crystal  functional  remark  result
TiSi(210) surface reaction SiCl2CH3* → SiClCH3* + Cl* (Si-terminated slab, cell edges b < c < a)  rev-vdW-DF2  this method missed its lab check  forward activation barrier from the adsorbed reactant 0.12 eV
HCOO(a) → HCO(a) + O(a) on the Ir(211) facet  RPBE//rev-vdW-DF2  -  forward activation barrier from the adsorbed reactant 1.56 eV
RhO(CH2CHCHCH2)(a) → Rh(CH2CHCHCH2)(a) + O(a) on the Rh(211) facet  optB88-vdW//rev-vdW-DF2  the same calculation in rev-vdW-DF2 missed its lab check  forward activation barrier from the adsorbed reactant 0.21 eV
SiH2F2(a) → SiHF2(a) + H(a) on the Mo(321) facet  r2SCAN+rVV10//rev-vdW-DF2  the same calculation in rev-vdW-DF2 missed its lab check; it probably has a faster way to split  forward activation barrier from the adsorbed reactant 0.01 eV; apparent activation barrier, referenced to the gas-phase reactant -2.32 eV